the gas-phase dissociation CF3OH⁺ → CF3O⁺ (much stretched) + H, parent molecule: trifluoromethanol by ωB97M-V//ωB97X-D3(BJ) (remark: not checked against measurements; DFT may falsely share the charge between the ion's pieces) -> E_diss at 0 K 4.95 eV
(101) surface of α-cristobalite SiO2 with Si-CH3 groups at a coverage of 4.9 nm⁻², C atom (in CO2; bonded to 2 O, and to C of the surface) of reacted CO2 (turned into C2H3O2 (with CH3 from the slab, on Si)), areal coverage of 0.61 per square nanometer by HSE06 ΔSCF on r2SCAN+rVV10 geometries (remark: its lab check passed, but had no case like this; other products may be lower; less sure, as electrons probably drifted into a level that the hole pulls down) -> BE(C 1s) relative to E_vac of the surface prior to adsorption (single-line experimental calibration) 294.31 eV
electron-impact cracking of TaO2Cl gas to TaOCl⁺ + O + 2e⁻ by B2GP-PLYP-D3(BJ)//ωB97X-D3(BJ) (remark: not checked against measurements) -> thermochemical threshold E_th(0 K) 14.91 eV
the reaction CH3CH(CH3)NC(CH2)NC(CH3)CH3* → CH3CH(CH2)NC(CH2)NC(CH3)CH3* + H* on Ni/Si-terminated NiSi(111) by harmonic transition-state theory on r2SCAN+rVV10//rev-vdW-DF2 (remark: the same calculation in rev-vdW-DF2 missed its lab check on barriers; the surface itself rearranges) -> log10 of the backward rate constant in site⁻¹ s⁻¹ at 300 °C and unit coverages -11.4